Simulation summary

When GeN8Si4Zr in #6 is calculated with HSEsol, the theoretical band gap is 3.84 eV. We ran optB86b-vdW on N5Ta8 in #65 and found that its theoretical band gap is 0.00 eV. We ran r2SCAN on CsI6PtRb in #216 (-2.4% biaxial strain in (111), no Poisson relaxation) and found that its theoretical band gap is 0.54 eV. When GeO4Zr in #115 is calculated with r2SCAN, the theoretical band gap is 1.65 eV. We ran RPBE on RuCo3 in Cmmm and found that its theoretical band gap is 0.00 eV. We ran PBE on HfZr7N8 in C2/m (-1.5% biaxial strain in the (001) plane) and found that its theoretical band gap is 0.00 eV. We ran PBEsol0 on Al2PAs in P3m1 (on the lattice of Ga2PAs) and found that its theoretical band gap is 2.55 eV. When MoRu4 in P-6m2 (+2% biaxial strain in the (0001) plane, other dimensions held) is calculated with WC, the theoretical band gap is 0.00 eV. When ordered AlP0.5Sb0.5 in #156 (-3% axial strain in the [11-20] direction) is calculated with PBE+D4 (remark: doubtful: the gap is so narrow that the bands may be crossed or inverted), the theoretical band gap is 0.10 eV. When BiSbTe3 in P21/m is calculated with HSE06, the theoretical band gap is 0.41 eV. When O3PbTi in #160 is calculated with LDA, the theoretical band gap is 2.04 eV. When CNNbTa in #25 (+3% axial strain in the [010] direction) is calculated with LDA, the theoretical band gap is 0.00 eV. When In2S in #224 is calculated with HSEsol, the theoretical band gap is 0.00 eV. When InGaSe2 in P3m1 (+1.5% uniaxial strain along [11-20]) is calculated with HSE06@PBE, the theoretical band gap is 0.85 eV. When cinnabar-type HgTe is calculated with HSE06@PBE, the theoretical band gap is 1.00 eV. In the lab, HgTe (F-43m) shows a band gap of 0.0 eV (300 K). We ran HSE06@PBE on Mo2SSe3 in P-6m2 (-1.5% biaxial strain in the (0001) plane) and found that its theoretical band gap is 0.88 eV.